Computed values

bare monoclinic HfO2(-111), surface Hf atom (bonded to 6 O, and to O and C of the adsorbate; 0.9 Å below the adsorbate-free surface's top heavy atom) beside intact adsorbed CO2, coverage 0.76 per nm² by r2SCAN+rVV10 → shortest bond length Hf-O 2.06 Å, longest bond length Hf-O 2.29 Å, bond length Hf-O (to the adsorbate) 2.27 Å, bond length Hf-C (to the adsorbate) 2.52 Å